First-principles data

r²SCAN gives TaW2Mo2 (C2/m) a lattice constant a of 13.15 Å, a lattice constant b of 4.493 Å, a lattice constant c of 2.771 Å, a density of 15.18 g/cm³, a mean distance to the nearest neighbour of 2.734 Å and a β of the conventional cell of 98.20 °.
PET-OMat-S (machine-learned potential) predicts that Sn2Si5C (P-42m) has a bulk modulus of 80 GPa.